PET-MAD-S 1.6+D3(BJ) (machine-learned potential) run on Rh2O3 [R-3c], (0001) surface, 6.9 Å film finished: surface energy per unit area = 1.97 J m⁻²
PET-OMat-S (machine-learned potential) run on ZrCuSiP [P4/nmm, No. 129], (100) face, 7.1 Å film finished: surface energy per unit area = 1.72 J m⁻²
DFT-PBE run on Sn2Ge2SeTe3 [Cm, No. 8], (010) face, 6.5 Å film finished: surface energy per unit area = 0.29 J m⁻²
DFT-r2SCAN run on GeSi3C [Cm, No. 8], (010) face, 3.5 Å film (remark: doubtful: it includes the strain energy of another functional's geometry) finished: surface energy per unit area = 1.04 J m⁻²